Calculated properties

According to r²SCAN+rVV10 on rev-vdW-DF2 geometries, an ordered monolayer of the thiol C18H38S (R-SH → RS* + H*, R = octadecyl, H* on a surface anion) on pristine (110) surface of rutile GeO2 (remark: not checked against measurements; sensitive to the slab's thickness; a small difference, which magnifies errors; at one density or more, not every molecule is bonded to the surface; at one density or more, protons moved, so the layer isn't quite the equation's product) has a reaction energy per added molecule (on going from 3.74 to 4.20 per nm², negative if favourable) of -0.4 eV.
According to HSE06 ΔSCF on r²SCAN+rVV10 geometries, a C atom (bonded to 2 H, C and Al; C-C 1.54 Å, C-Al 1.95 Å) of intact adsorbed AlEt2Cl on SiO2(101) (α-cristobalite, single SiOH: 4.9 nm⁻²) (adsorbate coverage of 0.61 per nm²) (remark: its lab check passed, but had no case like this) has a core-level C 1s binding energy (from the vacuum level of the adsorbate-free surface, calibrated to one measured line) of 288.73 eV.